r2SCAN+rVV10 run on Si(100)-(2×1), with one F on each dimer atom, etch step (*Si)2(*SiF)SiF → the surface without it + SiF2(g) (SiF2 leaving, with its neighbour's F; biaxially strained by -2%), 1.14 nm² cell (remark: for the first to leave a perfect terrace; its k-points omit Γ, so the gap may be too wide) finished: E_HOMO − E_vac of the slab (after the step, any gaseous product desorbed) = -6.33 eV, lowest unoccupied energy level of the slab relative to vacuum after the reaction step and removal of any gaseous product = -5.44 eV